Calculated properties

Compound & Symmetry & System & Theory & Remark & Formation energy [eV] \\
\hline
Ta2W2S3Se5 & P3m1 & neutral Se vacancy (site 1 of 5), 48-atom cell, from the pure elements & PET-OMat-S (machine-learned potential) & doubtful: it includes the strain energy of another functional's geometry & 3.1 \\
VNi$_{6}$Si & No. 123 & neutral vanadium-on-nickel antisite defect (next to 8 Ni, 2 Si and 2 V), 32-atom host supercell, chemical potentials taken from the elemental phases & PET-OMat-S (machine-learned potential) & - & 0.5 \\
Ge$_{6}$SSe$_{4}$Te & No. 1 & neutral selenium monovacancy (site 2 of 4), 24-atom host supercell, chemical potentials taken from the elemental phases & PET-MAD-S 1.6 (machine-learned potential) & - & 1.9 \\
Nb$_{3}$AlC$_{2}$N$_{2}$ & No. 156 & neutral nitrogen monovacancy (next to 3 Al and 1 Nb), 32-atom host supercell, chemical potentials taken from the elemental phases & PET-OMAD-S (machine-learned potential) & - & 3.6 \\
Nb3Mo3CoAl & R3 & neutral Nb vacancy, 32-atom cell, from the pure elements & r²SCAN & - & 3.3 \\
Ca2Au3Zn6 & P31m & neutral Ca-on-Zn antisite (8-fold site), 33-atom cell, from the pure elements & r²SCAN & doubtful & 0.7 \\
TlMo2O2Cl7 & P-1 & neutral O vacancy (site 1 of 2), 24-atom cell, from the pure elements & TM & doubtful: it includes the strain energy of another functional's geometry & 4.0 \\
TiNbSi$_{2}$As$_{2}$ & No. 99 & neutral niobium-on-titanium antisite defect, 24-atom host supercell, chemical potentials taken from the elemental phases & r²SCAN & - & 0.0 \\
BaPtIrGe$_{2}$ & No. 119 & neutral platinum-on-iridium antisite defect, 25-atom host supercell, chemical potentials taken from the elemental phases & N12 & doubtful: it includes the strain energy of another functional's geometry & -0.1 \\
Pb$_{4}$Cd$_{3}$S$_{7}$ & No. 8 & neutral interstitial hydrogen atom, 42-atom host supercell, chemical potentials taken from the elemental phases & r²SCAN+rVV10 & doubtful: it includes the strain energy of another functional's geometry & 1.6 \\
Ni$_{7}$B$_{3}$ & No. 186 & neutral boron monovacancy, nickel-rich, 40 atoms/cell & GGA-PBEsol & - & 0.3 \\
CsMgInAs2 & C2/m & neutral As vacancy (3-fold site), 30-atom cell, from the pure elements & AM05 & doubtful: it includes the strain energy of another functional's geometry & 1.6 \\
RbLiTe & P4/nmm & neutral H interstitial, 48-atom cell, from the pure elements & r²SCAN+D3(BJ) & - & 1.9 \\
GaAl$_{3}$N$_{3}$P & No. 8 & neutral interstitial oxygen atom, 32-atom host supercell, chemical potentials taken from the elemental phases & r²SCAN & - & -1.2 \\
LaRuPd$_{2}$Al$_{4}$ & No. 166 & neutral lanthanum monovacancy, 32-atom host supercell, chemical potentials taken from the elemental phases & GGA-PBEsol & - & 3.5 \\
Pb$_{6}$SSe$_{4}$Te & No. 1 & neutral selenium monovacancy (site 2 of 4), 36-atom host supercell, chemical potentials taken from the elemental phases & r²SCAN & - & 2.5 \\